thallium copper chromium selenide (Tl2Cu2CrSe4) (C2/m)
functional: r²SCAN
shortest Cu–Se distance: 2.41 Å
shortest Cr–Se distance: 2.59 Å
shortest Tl–Se distance: 3.31 Å

RbMnBi intermetallic (P4/nmm)
functional: r2SCAN+rVV10
shortest Mn–Bi distance: 2.88 Å
shortest Rb–Bi distance: 3.66 Å

iridium platinum boride (Ir3PtB3) (R-3)
functional: r²SCAN
shortest Ir–B distance: 2.08 Å
shortest Pt–B distance: 2.31 Å

MnCu5In2 (P4/mmm)
functional: r²SCAN
nearest-neighbour Cu–Cu distance: 2.63 Å
shortest Cu–In distance: 2.63 Å
shortest Mn–Cu distance: 2.67 Å

RbIrIO6 (P312)
functional: r²SCAN
shortest I–O distance: 1.93 Å
shortest Ir–O distance: 1.99 Å
shortest Rb–O distance: 2.88 Å

holmium iron germanide (HoFe2Ge2) (I4/mmm)
functional: r²SCAN
shortest Fe–Ge distance: 2.45 Å
shortest Ho–Ge distance: 3.02 Å

calcium silver scandium chloride (CaAgScCl6) (P-31c)
functional: r2SCAN+rVV10
shortest Sc–Cl distance: 2.49 Å
shortest Ca–Cl distance: 2.71 Å
shortest Ag–Cl distance: 2.75 Å

cesium potassium gallium chloride (Cs2KGaCl6) (Fm-3m)
functional: r2SCAN+rVV10
shortest Ga–Cl distance: 2.37 Å
shortest K–Cl distance: 2.93 Å
shortest Cs–Cl distance: 3.76 Å

Cu2CdO3 (Pmmn)
functional: r²SCAN
shortest Cu–O distance: 1.90 Å
shortest Cd–O distance: 2.18 Å

cesium barium vanadium fluoride (Cs2BaV3F12) (C2/m)
functional: r2SCAN+U
shortest V–F distance: 1.88 Å
shortest Ba–F distance: 2.62 Å
shortest Cs–F distance: 2.89 Å

potassium strontium gallium antimonide (K3Sr3GaSb4) (P6_3mc)
functional: r2SCAN+rVV10
shortest Ga–Sb distance: 2.68 Å
shortest K–Sb distance: 3.33 Å
shortest Sr–Sb distance: 3.41 Å

lanthanum germanide (La7Ge3) (P6_3mc)
functional: r²SCAN
shortest La–Ge distance: 3.11 Å

sodium protactinium arsenide (NaPaAs2) (R-3m)
functional: r2SCAN+rVV10
shortest Pa–As distance: 2.84 Å
shortest Na–As distance: 3.08 Å

Ni3Pt2Sn4 intermetallic (P3m1)
functional: r²SCAN
shortest Ni–Sn distance: 2.41 Å
shortest Ni–Pt distance: 2.58 Å

WP4 (C2/c)
functional: r²SCAN
nearest-neighbour P–P distance: 2.20 Å
shortest W–P distance: 2.39 Å

rubidium plutonium titanium selenide (Rb2Pu2TiSe6) (C2/m)
functional: r2SCAN+rVV10
shortest Ti–Se distance: 2.61 Å
shortest Pu–Se distance: 2.89 Å
shortest Rb–Se distance: 3.39 Å

calcium silver phosphide (CaAgP) (P2_1/m)
functional: r²SCAN
shortest Ag–P distance: 2.66 Å
shortest Ca–P distance: 2.89 Å

cesium barium indium bromide (Cs2BaInBr5) (Cmc2_1)
functional: r2SCAN+rVV10
shortest In–Br distance: 2.95 Å
shortest Ba–Br distance: 3.15 Å
shortest Cs–Br distance: 3.67 Å

C12H16Cl2N2Si (P-1)
functional: r2SCAN+rVV10
shortest H–C distance: 1.08 Å
shortest N–C distance: 1.34 Å
nearest-neighbour C–C distance: 1.38 Å
shortest H–Si distance: 1.48 Å
shortest Si–Cl distance: 2.30 Å

Ba4AgAu2 intermetallic (Pnma)
functional: r²SCAN
shortest Ba–Au distance: 3.27 Å
shortest Ba–Ag distance: 3.51 Å

thallium silver plutonium telluride (TlAgPuTe3) (Cmcm)
functional: r2SCAN+rVV10
shortest Ag–Te distance: 2.76 Å
shortest Pu–Te distance: 3.08 Å
shortest Tl–Te distance: 3.48 Å

Tl2MgRh3F12 (R-3m)
functional: r²SCAN
shortest Mg–F distance: 1.97 Å
shortest Rh–F distance: 1.98 Å
shortest Tl–F distance: 2.88 Å

VRhPt intermetallic (Cmcm)
functional: r²SCAN
shortest V–Rh distance: 2.57 Å
shortest V–Pt distance: 2.70 Å

lanthanum yttrium selenide (La2Y3Se4) (Immm)
functional: r2SCAN+rVV10
shortest Y–Se distance: 2.83 Å
shortest La–Se distance: 2.98 Å